{"formula": "CaMgHg2Al2", "sg": "P-3m1, #164", "xc": "SevenNet-0 (machine-learned potential)", "remark": "without LO-TO splitting", "highest zone-center phonon frequency [cm⁻¹]": 234}
{"formula": "CuHgAlSe3", "sg": "Cm, #8", "xc": "SG4", "remark": "without LO-TO splitting", "highest zone-center phonon frequency [cm⁻¹]": 366}
{"formula": "cadmium metavanadate", "sg": "P-31m, #162", "xc": "CHGNet 0.3.0 (machine-learned potential)", "remark": "without LO-TO splitting", "highest zone-center phonon frequency [cm⁻¹]": 661}
{"formula": "PtFeCo6", "sg": "Cmmm", "xc": "GGA-PBEsol", "remark": "without LO-TO splitting", "highest zone-center phonon frequency [cm⁻¹]": 276}
{"formula": "K2TaRuO6", "sg": "Fm-3m", "xc": "MACE-MPA-0 (machine-learned potential)", "remark": "not the ground state; without LO-TO splitting", "highest zone-center phonon frequency [cm⁻¹]": 810}
{"formula": "Lu4ScTl5", "sg": "P4/mmm, #123", "xc": "PET-OMat-S (machine-learned potential)", "remark": "doubtful: it relaxed to a cell whose proportions differ from the given one's by over 8%; without LO-TO splitting", "highest zone-center phonon frequency [cm⁻¹]": 154}
{"formula": "Ga3Al5Sb7As", "sg": "R3m, #160", "xc": "MACE-MPA-0 (machine-learned potential)", "remark": "without LO-TO splitting", "highest zone-center phonon frequency [cm⁻¹]": 317}
{"formula": "Ta7Ni", "sg": "I4/mmm", "xc": "MACE-MPA-0 (machine-learned potential)", "remark": "without LO-TO splitting", "highest zone-center phonon frequency [cm⁻¹]": 137}